Simulation summary

[scalar-relativistic ωB97M-V] isolated neutral N–Co atom pair, vs. Ecm, classical scattering on the repulsive part of V(r), lowest state found (remark: not checked against measurements): momentum transfer cross-section σmt at a collision energy of 100 eV = 1.83 Å², momentum transfer cross-section σmt at a collision energy of 300 eV = 1.10 Å², momentum transfer cross-section σmt at a collision energy of 1000 eV = 0.550 Å², momentum transfer cross-section σmt at a collision energy of 3000 eV = 0.231 Å²
[scalar-relativistic Hartree-Fock] isolated neutral Lu–Au atom pair, vs. Ecm, classical scattering on the repulsive part of V(r), lowest state found (remark: not checked against measurements): momentum transfer cross-section σmt at a collision energy of 100 eV = 5.41 Å², momentum transfer cross-section σmt at a collision energy of 300 eV = 3.58 Å², momentum transfer cross-section σmt at a collision energy of 1000 eV = 2.16 Å², momentum transfer cross-section σmt at a collision energy of 3000 eV = 1.28 Å²